gadolinium-doped tetragonal Hf₀.₅Zr₀.₅O₂ (space group P42/nmc) with Gd on 6.25% of its cation sites and compensating vacancies on 1.56% of its O sites, clamped to the polar phase's (111) plane at -2% biaxial strain, in its own lowest orientation, one quasi-random Hf15Zr15Gd2O63 cell by HSE06 on r2SCAN+rVV10 geometries (remark: not checked against measurements; the tetragonal cell is distorted, and is tetragonal only on average; 4f levels left out) → theoretical bandgap (counting any defect levels) 5.72 eV